DFT results

substrate-free HfO2 film 5 cation layers thick, cut parallel to the (111) plane of the monoclinic P21/c crystal, ε∥ = +3% (biaxial), no surface passivation; r²SCAN+rVV10 (remark: not checked against measurements); mean surface M–(μ_2-O) bond distance 2.03 angstrom; average Bader charge on surface O atoms bonded to 2 cations -1.29 e; mean surface M–(μ_3-O) bond distance 2.14 angstrom; average Bader charge on surface O atoms bonded to 3 cations -1.32 e; mean surface M–(μ_4-O) bond distance 2.23 angstrom; average Bader charge on surface O atoms bonded to 4 cations -1.34 e
a free-standing (011) film of 12 cation layers cut from polar orthorhombic (Pca21) ZrO2, polar axis c, 1×2 cell, with 1 × (O²⁻ added on the positive face and O²⁻ taken off on the negative face) per 76 Å² cell; r²SCAN+rVV10 (remark: not checked against measurements); average bond length d_avg of O coordinated to 2 metal atoms at the surface with negative polarization charge 2.03 angstrom; mean net atomic charge from Bader analysis for oxygen bonded to 2 cations on the face at the negative end of the polarisation -1.28 e; average bond length d_avg of O coordinated to 3 metal atoms at the surface with negative polarization charge 2.13 angstrom; mean net atomic charge from Bader analysis for oxygen bonded to 3 cations on the face at the negative end of the polarisation -1.32 e
substrate-free Hf0.5Zr0.5O2 film 8 cation layers thick, cut parallel to the (-101) plane of the monoclinic P21/c crystal, alternating Hf/Zr planes, (2×1) surface cell, no adsorbates; r²SCAN+rVV10 (remark: not checked against measurements); mean surface M–(μ_2-O) bond distance 2.00 angstrom; average Bader charge on surface O atoms bonded to 2 cations -1.29 e; mean surface M–(μ_3-O) bond distance 2.10 angstrom; average Bader charge on surface O atoms bonded to 3 cations -1.30 e